DFT results

compound, symmetry, system, theory, remark, result
SrScPd2Al, I-4m2, "Sn substituting for Al, 1 in 5", r2SCAN+SOC, -, mean density of states in a window of roughly ±0.4 eV centred on E_F 0.675 states/eV per atom
InAl₃N₄, Cmmm, "indium-site cadmium (Cd(In)), 1/4 substitution", GGA-PBEsol, -, energy of substitution 1.8 eV
Pt₃S₄Te₂, C2/m, "tellurium-site phosphorus (P(Te)), 1/6 substitution", LDA, -, computed HOMO-LUMO energy gap ΔE_HL 0.000 eV
ZrTi₂Sn₂Se₁₀, -, 2D slab, GGA-PBEsol, -, ionisation energy 5.6 eV
YScRhNi, F4̄3m, "scandium-site titanium (Ti(Sc)), 1/8 substitution", r²SCAN, -, cell parameter a 6.578 Å; average nearest-neighbor distance at the 8-coordinate dopant site 2.729 Å; change in average atomic volume -0.682 %
Cd2SSe, Cm, "neutral S-on-Se antisite (site 2 of 2), 32-atom cell", GAM, -, computed largest eigenvalue gap in the neighborhood of the Fermi level 1.081 eV; computed HOMO-LUMO energy gap ΔE_HL 1.081 eV
FeCoSn₄, I422, "neutral tin vacancy (V(Sn)), 24-atom supercell", GGA-PBEsol, -, mean density of states in a window of roughly ±0.4 eV centred on E_F 0.824 states/eV per atom; spin polarization around the Fermi energy -36.49 %; largest atomic spin magnetic moment 1.744 μ_B
CaVF5, C2/c, -, r²SCAN, -, largest atomic spin magnetic moment 1.623 μ_B
ZrBi, P4/nmm, -, r²SCAN, -, mean density of states in a window of roughly ±0.2 eV centred on E_F 0.546 states/eV per atom; average electron speed at the Fermi level 5.358 10⁵ m/s
TiW₆, R3̄m, "neutral tungsten vacancy (V(W)) (next to 3 Ti and 11 W), 28-atom supercell", r²SCAN, -, maximum atomic displacement in the host lattice 0.053 Å
K₄InBr₅(001) slab, I4/m, d_slab = 13.1 Å, GGA-PBEsol, -, E_surf 0.1 J/m2
La3Bi2S, P-3m1, "C substituting for S, 1 in 4", r2SCAN+SOC, -, mean density of states in a window of roughly ±0.4 eV centred on E_F 0.325 states/eV per atom
HfTi3Ga2, Pmc21, "(110) surface, 9.5 Å film", HSE03, -, computed VBM–CBM gap 0.0 eV
NpAs2, P4/nmm, "neutral Np vacancy, 24-atom cell, As-rich", HSE, doubtful: it includes the strain energy of another functional's geometry, defect formation enthalpy ΔH_f 3.6 eV
PdNiAuIn, Pmmm, "neutral nickel antisite on the indium site (Ni(In)), pure-element reservoirs, 32-atom supercell", GGA-PBEsol, -, defect formation enthalpy ΔH_f 1.8 eV
Ir₈In, I4/mmm, -, r²SCAN, -, mean density of states in a window of roughly ±0.2 eV centred on E_F 1.114 states/eV per atom
Y₅Sn₃, I4/mcm, -, r²SCAN, -, mean density of states in a window of roughly ±0.4 eV centred on E_F 0.927 states/eV per atom
SrBi₂O₆(101̄1) slab, P6₃/mcm, d_slab = 8.8 Å, HISS, -, ionisation energy 9.2 eV
RhGa4, P-421c, -, HSE, doubtful: it includes the strain energy of another functional's geometry, formation energy from the elements -0.4 eV per atom
Al5BN3As3, P3m1, "P substituting for N (site 1 of 3), 1 in 12", GGA-PBEsol, -, mean density of states in a window of roughly ±0.4 eV centred on E_F 0.130 states/eV per atom
Sc₆P₂As₃Sb, C2/m, "phosphorus-site tin (Sn(P)), 1/6 substitution", r²SCAN, -, cell parameter a 17.02 Å; b 3.901 Å; c-axis length 7.829 Å; average nearest-neighbor distance at the 6-coordinate dopant site 2.870 Å; change in average atomic volume 1.652 %
BaTi₄O₆, P4/mmm, "neutral titanium vacancy (V(Ti)) (5-fold site), 33-atom supercell", SOGGA11, -, mean density of states in a window of roughly ±0.4 eV centred on E_F 0.388 states/eV per atom
SrLaPd₂As₂(112̄0) slab, P3̄m1, d_slab = 6.5 Å, GGA-PBEsol, -, E_surf 1.2 J/m2
Ca2AuGe2, C2/m, "(010) surface, 4.4 Å film", r²SCAN, -, mean density of states in a window of roughly ±0.2 eV centred on E_F 0.581 states/eV per atom
Al₂GeSe, I4̄2d, "selenium-site iodine (I(Se)), 1/10 substitution", MACE-MPA-0 (machine-learned potential), -, energy of substitution 1.2 eV
MoAl(110) slab, Fd3̄m, d_slab = 8.7 Å, r2SCAN+D3(BJ)-ATM, -, work function 4.6 eV
CaYAuGe, F4̄3m, -, PET-OMAD-S (machine-learned potential), -, atomic volume 22 Å³ per atom
Rb5Au3O2, Pbam, "(100) surface, 7.3 Å film", r²SCAN, -, E_surf 0.3 J/m2
Co₂CuSn₄, C2/m, -, r²SCAN, -, mean density of states in a window of roughly ±0.4 eV centred on E_F 0.577 states/eV per atom
InGaP₂(112̄0) slab, R3̄m, d_slab = 6.0 Å, HSE, -, ionisation energy 5.1 eV
MgZn6Ga2, Immm, -, BEEF-vdW, -, mean density of states in a window of roughly ±0.4 eV centred on E_F 0.335 states/eV per atom
Sc₄Ir₂PdZn, R3̄m, "neutral palladium antisite on the zinc site (Pd(Zn)), pure-element reservoirs, 32-atom supercell", vdW-DF3-opt1, doubtful: it includes the strain energy of another functional's geometry, defect formation enthalpy ΔH_f -1.1 eV